Simulation summary

crystal & system & functional & remark & result \\
\hline
perovskite-structured LaAlO$_3$ & (110) film at 0% biaxial strain, space group R-3c, pseudocubic axes a ≤ b & r²SCAN+rVV10 & not checked against measurements; its symmetry isn't settled & lattice constant a 3.779 Å; lattice constant b 3.779 Å; lattice constant c 3.781 Å; volume per formula unit 54.00 Å³; mean bond angle at the anions that join octahedra 171.0 degrees; largest deviation of a cell angle from 90° 0.1 degrees \\
rs-GaN with 12.5 cation% Mg and 12.5 cation% Zr & stress-free, one quasi-random Ga36Mg6Zr6N48 cell & r²SCAN+rVV10 & not checked against measurements & lattice constant a 4.288 Å \\
a random diamond-cubic Si0.917Sn0.083 alloy & - & DFT (r2SCAN) & - & lattice constant a 5.534 Å; mean Si-Si bond length 2.369 Å; mean Si-Sn bond length 2.549 Å; mean Sn-Sn bond length 2.718 Å \\
wurtzite Zn$_{0.67}$Mg$_{0.33}$O with cerium substituted on 2.08% of cation sites and a compensating cation-vacancy concentration of 2.08% of cation sites & stress-free, one quasi-random Zn30Mg16CeO48 cell & DFT-LDA & not checked against measurements & lattice constant a 3.201 Å; lattice constant c 5.143 Å \\